## C4H10Te in P1, triclinic
rVV10 results
cell volume per atom: 9.8 Å3/atom

## Ti4N3SO in Cm, monoclinic, (001)-plane biaxial strain: +0.8%
PET-OMat-S (machine-learned potential) results
cell volume per atom: 12.2 Å3/atom

## KYIn2Cl6 in R3, rhombohedral, R3 atomic arrangement with 70% mixed pairs
r2SCAN results
cell volume per atom: 32.1 Å3/atom

## Pb3MoO6 in C2/m, -2% biaxial strain in the (001) plane
PET-MAD-S 1.6 (machine-learned potential) results
cell volume per atom: 15.3 Å3/atom

## TaCoIrNi in Pmmm, orthorhombic
r2SCAN results
cell volume per atom: 13.0 Å3/atom

## Nb5Mo3 in P4/mmm, tetragonal, uniaxially strained by -2.4% along [001]
SOGGA results
cell volume per atom: 16.3 Å3/atom

## PtPd2Au in P4/mmm, tetragonal, (001)-plane biaxial strain: +1%
EAM (force field) results
cell volume per atom: 15.4 Å3/atom

## SnPd4In in Cmmm, orthorhombic
r2SCAN results
cell volume per atom: 16.6 Å3/atom

## ZnGaAlS4 in I-4, tetragonal
PBEsol results
cell volume per atom: 20.4 Å3/atom

## AgAuGaBO4 in I-4, tetragonal
PBEsol results
cell volume per atom: 11.3 Å3/atom

## LaN2 in Fm-3m
PBEsol results
cell volume per atom: 15.8 Å3/atom

## Ta2W3 in R-3m, rhombohedral, uniaxially strained by -3% along [0001]
r2SCAN-L results
cell volume per atom: 16.6 Å3/atom